Calculated properties

According to harmonic transition-state theory on RPBE//rev-vdW-DF2, the reaction Al(C2H5)2Cl(a) → Al(C2H5)2(a) + Cl(a) on Al-terminated γ-TiAl(110) (remark: a reactant or product has no intact minimum) has a log10(kf/s⁻¹) at 200 °C of 10.1, a log10(kf/s⁻¹) at 300 °C of 10.5, a log10(kf/s⁻¹) at 400 °C of 10.8 and a log10 of the reaction probability per gas-surface collision at 300 °C of -4.4.

At the B2GP-PLYP-D3(BJ)//ωB97X-D3(BJ) level, the dissociative attachment process e + ReOBr → O + ReBr⁻ in the gas phase (remark: not checked against measurements; includes a large, rough spin-orbit shift) shows a thermochemical onset at 0 K of 5.12 eV.